First-principles data

At the HISS level, the (100) surface of FeCo2Pt (I-4m2) (3.6 Å film) (remark: doubtful: the run may have ended in a false, metastable or unconverged electronic or spin state) shows an electron work function of 4.44 eV.

At the r2SCAN+D3(BJ)-ATM level, the Mg_Al defect (site 3 of 3) in monoclinic In₂Ga₂Al₃N₇ (Cm, No. 8) (1 in 6) (remark: doubtful: the moment doesn't fit the electron count, so bands are partly filled on this k-mesh) shows a net spin magnetic moment per cell of 0.688 μB and a maximum local spin moment of 0.138 μB.

According to r2SCAN meta-GGA, the B_Be defect in behoite (BeH₂O₂) (1 in 8) (remark: doubtful) has an a-axis length of 4.613 Å.

At the r2SCAN meta-GGA level, the Au_Zn defect in monoclinic Ag₂ZnSiO₄ (Pc, No. 7) (1 in 4) shows a net spin magnetic moment per cell of 1 μB and a maximum local spin moment of 0.247 μB.

At the r2SCAN meta-GGA level, a (111) slab of cubic Ni₆Zn₂N (Fm-3m, No. 225) (12.5 Å film) shows a D(E) averaged from about 0.2 eV below to about 0.2 eV above EF of 0.447 states/eV per atom.

At the DFT (PBEsol) level, a (110) slab of cubic Ti₂MoAu (Fm-3m, No. 225) (6.7 Å film) shows a surface energy γ of 2.22 J m-2.

According to r2SCAN+SOC, the Siᵢ⁰ defect in tetragonal Ca₂Pd₄Ge₃Si (P-4m2, No. 115) (30-atom cell, from the pure elements) (remark: doubtful: it includes the strain energy of another functional's geometry) has a ΔEf of 1.62 eV.

According to vdW-DF, rhombohedral La₂PbSnO₆ (R3, No. 146) has an E_f of -2.52 eV/atom.